First-principles data

Compound  Symmetry  Functional  Pugh's ductility index (B/G)  Longitudinal acoustic velocity [km/s]  S-wave velocity V_S [km/s]  v_m [km/s]  Θ_D [K]  Minimum lattice thermal conductivity [W m-1 K-1]
Pb2P2S6  No. 14  r2SCAN  2.15  3.42  1.83  2.05  212  0.48
CsZn4As3  P4/mmm  r2SCAN  1.62  3.56  2.07  2.30  240  0.53